Simulation summary

With rev-vdW-DF2, we obtain for MoCrAl (space group I4mm) an electronic density of states near the Fermi level (within about 0.4 eV) of 0.758 states/eV per atom.
With DFT (PBEsol), we obtain for a (010)-oriented surface of orthorhombic In₂N₅Sc₃ (space group Immm, #71) (slab thickness = 9.1 Å) a surface energy per unit area of 1.10 J/m².
Calculations on Li substituting for Zn in Mg2ZnO3 (space group C2/c) (1 in 6) with SevenNet-0 (machine-learned potential) yield a substitution energy of -0.83 eV.
With DFT (PBEsol), we obtain for a (112̄0)-oriented surface of LiNbO3-type lithium osmate (space group R3c, #161) (slab thickness = 10.1 Å) a surface energy per unit area of 1.41 J/m².